DFT results

When a Cl atom (bonded to Hf of the surface) of the adsorbed product of the step TiCl3* → TiCl2* + Cl* (earlier: TiCl4 dissociates at its bond to Cl) on clean monoclinic HfO2(-111) slab (coverage 0.76 per nm²) is calculated with r2SCAN ΔSCF on r2SCAN+rVV10 geometries (remark: its lab check passed, but had no case like this; the product may have lower forms), the binding energy Eb of the chlorine 2p3/2 level with respect to the vacuum level of the surface without adsorbates (calibrated to one measured line) is 203.35 eV.